{"formula": "Ta₂WCo₉", "sg": "R3m", "xc": "r2SCAN meta-GGA", "length of lattice vector a [Å]": 5.087, "lattice parameter c [Å]": 18.50, "density ρ [g/cc]": 12.93, "average nearest-neighbour interatomic distance [Å]": 2.459}
{"formula": "PtGe₄S₂Te₃", "sg": "Cm", "xc": "DFT (PBEsol)", "mean distance between the platinum site and the 6 closest atoms [Å]": 2.649}